When an In atom (bonded to 5 O; 2.68 Å from the defect) at interstitial H (charge +1; as a hydroxyl; nearest metals Zn at 2.5 Å, In at 2.7 Å, In at 2.8 Å, In at 3.2 Å and In at 3.2 Å) in In-Ga-Zn oxide (amorphous, 2:1:1 metal atomic ratio) is calculated with LAK on r2SCAN geometries (remark: such values missed their lab check, which had only other elements; a learned potential made the glass), the ¹¹⁵In NQCC (C_Q) is -176 MHz.
We ran RPBE ΔSCF on r2SCAN+rVV10 geometries on an O atom (in C5MoO5; bonded to C; one of 5 alike) of reacted Mo(CO)6 (split into C5MoO5 (on Ni and Si) and CO (on Ni)) on clean (010) face of orthorhombic NiSi (Pnma, shortest axis b) (areal coverage of 0.89 per square nanometer) (remark: not checked against measurements; the thin slab distorts; the surface is metastable, as it has a lower form; other products may be lower; a charge-transfer final state, so the main line may lie higher) and found that its O 1s XPS chemical shift (work function of the adsorbate-free surface added) from O bound to C in gas-phase molybdenum hexacarbonyl is -2.32 eV.
When the F_{O}–F_{O} complex in m-HfO2 (charge -1, spin 1/2, on the O site with 3 Hf at a mean 2.08 Å and the O site with 3 Hf at a mean 2.08 Å, about C1 symmetry, nucleus: O with 3 Hf at 2.02 to 2.09 Å, 3.64 Å from the atom with the most spin) is calculated with DFT-HSE06, the spin-up minus spin-down p occupation in the atom's PAW sphere is 0.019 electrons.
When an O atom (bonded to 2 In and 1 Ga at 1.87 to 2.19 Å) in In-Ga-Zn oxide (amorphous, 10:1:1 metal atomic ratio) (quenched, defect-free, sample ID 3) is calculated with HSE06 on r2SCAN geometries (remark: such values missed their lab check; a learned potential made the glass), the ¹⁷O quadrupole coupling constant (C_Q) is 3.25 MHz.
When an O atom (bonded to 2 In and 1 Ga; 3.24 Å from the defect) at interstitial H (charge -1; as H on metal; nearest metals Ga at 1.8 Å, In at 2.0 Å, In at 2.7 Å, In at 3.1 Å and In at 3.4 Å) in amorphous ternary oxide containing indium and gallium in a mole ratio of 1 to 1 is calculated with HSE06 on r2SCAN geometries (remark: such values missed their lab check; a learned potential made the glass; usually not the lowest form at this charge; includes a lasting rearrangement of the glass), the ¹⁷O quadrupole coupling constant (C_Q) is 5.56 MHz.
We ran r2SCAN+rVV10 on La-doped antipolar orthorhombic Pbca Hf0.5Zr0.5O2 with 6.25% La on the cation sites and 1.56% charge-compensating O vacancies on the O sites (epitaxial constraint: polar phase (111), biaxial strain +2%, orientation of lowest energy for this phase, 1 SQS, Hf15Zr15La2O63) (remark: not checked against measurements) and found that its pseudocubic lattice parameter, shortest axis is 5.088 Å, its intermediate pseudo-cubic cell parameter is 5.142 Å and its largest of the three pseudocubic cell lengths is 5.309 Å.
When Br on C's site in 4H-SiC [P63mc] (4H polytype, hexagonal (h) C site, charge +3, no free-carrier scattering, 1e20 defects/cm³, averaged over directions) is calculated with PBEsol (partly with r2SCAN force constants) + T-matrix and Boltzmann transport (remark: the same calculation in r2SCAN missed its lab check on dopants that give free carriers; the defect's scattering is probably a little low; from a small supercell, whose images affect the defect strongly), the phonon thermal conductivity at 300 K with defect-induced force-constant changes but no mass difference is 255 W/m·K.
When an O atom (of a hydroxyl; neighbours Ga at 1.88 Å (which has 4 O), Zn at 2.04 Å (4 O); H at 0.981 Å; 0.98 Å from the defect) at interstitial H (charge +1; as a hydroxyl; nearest metals Ga at 2.3 Å, Zn at 2.4 Å, Ga at 2.7 Å, Zn at 2.9 Å and Ga at 3.6 Å) in In-Ga-Zn oxide (amorphous, 1:1:2 metal atomic ratio) is calculated with r2SCAN with a full core hole (remark: such values missed their lab check; a learned potential made the glass), the oxygen K-edge absorption threshold shift ΔE relative to the same atom in the absence of the defect is 1.59 eV and the O K-edge absorption centroid shift relative to the same atom without the defect is 0.33 eV.
We ran r2SCAN with HSE06 band edges on Fe_{B} in cubic BN (remark: less sure for a partly filled d or f shell; the host's gap may be too narrow; this method missed its lab check) and found that its donor level (+1/0) above Ev is 2.25 eV, its donor level (+1/0) below Ec is 3.54 eV, its acceptor level (0/-1) above Ev is 3.57 eV and its acceptor level (0/-1) below Ec is 2.22 eV.
When the gas-phase dissociation Ga(OAc)3⁻ (rearranged) → Ga(OAc)2 + OAc⁻ is calculated with ωB97M-V//ωB97X-D3(BJ) (remark: not checked against measurements), the ΔE_diss(0 K) is 1.89 eV.
We ran DFT-r2SCAN on the •Si≡O3 defect near the SiO2/Si(110) interface (4.3 Å into the amorphous SiO2 from interface 2, total charge 0, reaction: Si• + HF → Si-F + H) (remark: one path at one site in one model; the released atom ends up bonded, not free; may include a change elsewhere in the stack; the reactants have a lower arrangement; not checked against measurements) and found that its Ea,fwd is 0.26 eV.
We ran PBEsol Born charges on the cell's unreacted Ge-H bonds (5, held in place) around the step Ge-H* + MoO2Cl2 → Ge-MoO2Cl* + HCl on Ge(100)-(2×1), with one H on each dimer atom (1.3 nm² cell) (remark: not checked against measurements; rough, from few k-points) and found that its sum of the infrared intensities of their stretching vibrations before the step, for light polarized along the surface normal is 127 km/mol.